| Compound | Space group | System | Method | Remark | Defect formation energy at mid-gap [eV] |
|---|---|---|---|---|---|
| trilithium heptaphosphide | P2_12_12_1 | substitutional S impurity at the P site, Wyckoff site 4a, (x, y, z) = (0.03, 0.93, 0.23), atomic chemical potentials minimizing the defect formation energy | r²SCAN with HSE06 band edges | further charges may be stable | 2.17 |
| Ag2In2S5Zn | Cm | Zn-on-In antisite, Wyckoff site 2a, (x, y, z) = (0.81, 0, 0.8), atomic chemical potentials minimizing the defect formation energy | r²SCAN with HSE06 band edges | - | 0.01 |
| Cu2InAlSe4 | I-4 | Mg on Cu's site, site 2c at 0 0.5 0.25, in the growth that favours it most | r²SCAN with HSE06 band edges | - | 0.28 |
| BaMgO2 | P4/nmm | missing Ba atom, growth conditions giving the lowest defect formation energy | r²SCAN with HSE06 band edges | further charges may be stable | 0.81 |
| potassium tellurate(IV) | P-3 | H interstitial, growth conditions giving the lowest defect formation energy | r²SCAN with HSE06 band edges | - | 1.01 |
| BaAu2SnS4 | C2221 | Al on Sn's site, in the growth that favours it most | r²SCAN+rVV10 with HSE06 band edges | - | 0.06 |
| Mg4Se6Sn | Cc | missing Sn atom, growth conditions giving the lowest defect formation energy | r²SCAN+rVV10 with HSE06 band edges | further charges may be stable | 0.61 |
| K2AgSb3O9 | Pn-3 | O vacancy, site 12f at 0.61 0.25 0.25, in the growth that favours it most | r²SCAN with HSE06 band edges | further charges may be stable | 2.51 |